DFT results

orthorhombic MnOsCoNi5 [#25] | revPBE | density of states within about 0.2 eV of the Fermi level 1.165 states/eV per atom | spin polarisation near the Fermi level -3.01 % | largest spin moment on one atom 3.321 μB
cubic Mn2Ta2O7 [#227] | PW91+U (remark: not the ground state) | net magnetic moment 0.91 μB/atom